Simulation summary

We ran rev-vdW-DF2//r2SCAN+rVV10 on RuO₄ on Si(100)-(2×1) where every dimer carries one NH₂ on one atom and one H on the other, the NH₂ always on the same side of the row (molecularly adsorbed at 0.85 per nm²) (remark: not checked against measurements; the gap nearly closes, so it's sensitive to the cell and method; at best metastable, as a reacted form is lower in r2SCAN+rVV10; a bond of the surface opens) and found that its electronic adsorption energy ΔE_ads, exothermic negative is -2.56 eV.
We ran rev-vdW-DF2//r2SCAN+rVV10 on Si₂Cl₆ on fluorinated rutile TiO₂(110) (5.2 terminal F and 5.2 bridging F per nm²) (molecularly adsorbed at 0.87 per nm²) (remark: not checked against measurements; depends on the slab's thickness; the surface is metastable, as it has a lower form; at best metastable, as a reacted form is lower in r2SCAN+rVV10) and found that its electronic adsorption energy ΔE_ads, exothermic negative is -0.39 eV.
When Si₃H₈ on Ni/Si-terminated NiSi(111) with 1.3 iPr-amd nm⁻² preadsorbed (1.54 nm² cell, iPr-amd: N,N'-diisopropylacetamidinate) is calculated with RPBE//rev-vdW-DF2 (remark: the same calculation in rev-vdW-DF2 missed its lab check on clean surfaces; an adsorbed state may be short-lived; only a state on top of the layer, and a chemisorbed one may have been missed; it may split as it lands), the adsorbate binding energy (negative = attractive) is 0.28 eV.
We ran rev-vdW-DF2 on SiH3N(CH3)2 adsorbed on Si-terminated IrSi(011) (axes b < a < c) precovered with 2.5 CH2CHCH2 per nm² (1.57 nm² of surface per periodic cell) (remark: this method missed its lab check on clean surfaces; the layer rearranges into a higher form than its reference, and a lower one may exist; it may split as it lands) and found that its adsorbate binding energy (negative = attractive) is -0.41 eV.
When SiH₃CH₃ adsorbed on a Co/Si-terminated CoSi(100) slab already carrying 3.2 Me-amd per nm² (1.56 nm² cell, Me-amd: N,N'-dimethylacetamidinate) is calculated with r2SCAN+rVV10//rev-vdW-DF2 (remark: the same calculation in rev-vdW-DF2 missed its lab check on clean surfaces; it may split as it lands; the layer has a lower arrangement that the search missed; the slab's lower magnetic state isn't used), the adsorbate binding energy (negative = attractive) is -0.79 eV.
When AlF₃* on Al-terminated Ni₂Al₃(10-11) is calculated with RPBE//rev-vdW-DF2 (remark: the same calculation in rev-vdW-DF2 missed its lab check), the adsorbate binding energy (negative = attractive) is -2.05 eV and the formation energy with Al(s), HF(g) and H₂(g) as reference states is -5.57 eV.
We ran rev-vdW-DF2 on atomic I adsorbed on Ir(111) precovered with 1.9 (EtCp) per nm² (1.61 nm² cell) (remark: this method missed its lab check on clean surfaces) and found that its adsorbate binding energy (negative = attractive) is -2.88 eV.
We ran optB88-vdW//rev-vdW-DF2 on SiH2Cl2 adsorbed on Si-terminated NiSi2(111) precovered with 15.6 Ni per nm² (1.15 nm² cell) (remark: the same calculation in rev-vdW-DF2 missed its lab check on clean surfaces; an adsorbed state may be short-lived; it may split as it lands) and found that its adsorbate binding energy (negative = attractive) is -1.65 eV.